InGaN2 [I-42d] by r²SCAN's bands fitted to HSE06's (with spin-orbit coupling) => E_CBM − E_VBM of the bands used (HSE06+SOC) 1.50 eV
RbNa2HoI6 [C2] by HSE06 (remark: 4f levels left out) => theoretical direct band gap 4.65 eV